With r2SCAN+U, we obtain for triclinic Fe2CrTi3(PO4)6 (#1) an elastic constant (C11) of 197 GPa, an elastic constant (C12) of 114 GPa, an elastic constant (C13) of 111 GPa, an elastic constant (C22) of 208 GPa, an elastic constant (C23) of 108 GPa and an elastic constant (C33) of 222 GPa.

Calculations on monoclinic LaTaO4 with r²SCAN yield an elastic constant (C44) of 109 GPa, an elastic constant (C55) of 48.9 GPa, an elastic constant (C66) of 30.6 GPa, an elastic constant (C15) of -0.8 GPa, an elastic constant (C25) of 7.4 GPa and an elastic constant (C35) of -20.3 GPa.